Computed values

formula, symmetry, case, theory, result
monoclinic Y2HfGeO7, "Cm, No. 8", at p = 5 GPa, r2SCAN, distance from Ge to its farthest first-shell neighbor 1.927 Å; relative change in volume ΔV/V0 -3.631 %
orthorhombic Ge2SiC, "Pmm2, No. 25", uniaxial strain ∥ [010]: -2%, PBE, distance from Ge to its farthest first-shell neighbor 2.513 Å; avg. transverse strain εT 0.509 %
orthorhombic ordered Sn0.5Ge0.5, "Fmmm, No. 69", -, r2SCAN, distance from Ge to its farthest first-shell neighbor 2.822 Å
orthorhombic TiPtSiGe, "Pmn21, No. 31", uniaxial strain ∥ [100]: +2%, r2SCAN, distance from Ge to its farthest first-shell neighbor 2.707 Å; avg. transverse strain εT -0.654 %
orthorhombic GeMoO5, "Pmn21, No. 31", uniaxial strain ∥ [010]: -1.5%, PBEsol, distance from Ge to its farthest first-shell neighbor 2.190 Å; avg. transverse strain εT 0.198 %
monoclinic ordered Ge1.5Si1.5N4, "Pm, No. 6", (001) in-plane biaxial strain of +2.25%, PBEsol, distance from Ge to its farthest first-shell neighbor 1.867 Å; perpendicular strain ε⊥ along the (001) normal -1.745 %
orthorhombic ordered Sn0.5Si1.5GeC, "Pmm2, No. 25", -, r2SCAN, distance from Ge to its farthest first-shell neighbor 2.407 Å
orthorhombic KGe3P3, "Pmc21, No. 26", (001) in-plane biaxial strain of +1.2%, LDA, distance from Ge to its farthest first-shell neighbor 2.513 Å; perpendicular strain ε⊥ along the (001) normal -0.981 %
monoclinic CoNiGeSi, "Pm, No. 6", uniaxial strain ∥ [001]: +1%, PBEsol, distance from Ge to its farthest first-shell neighbor 2.625 Å; avg. transverse strain εT -0.394 %
MnP-type NiGe, -, -, LDA, distance from Ge to its farthest first-shell neighbor 2.461 Å
HfGeO4, Cmmm, -1.6% biaxial strain in the (010) plane, PBEsol, distance from Ge to its farthest first-shell neighbor 1.941 Å; perpendicular strain ε⊥ along the (010) normal 0.323 %
TiNbGe2Si2, C2, -1% uniaxial strain along [100], PBEsol, distance from Ge to its farthest first-shell neighbor 3.289 Å; avg. transverse strain εT 0.168 %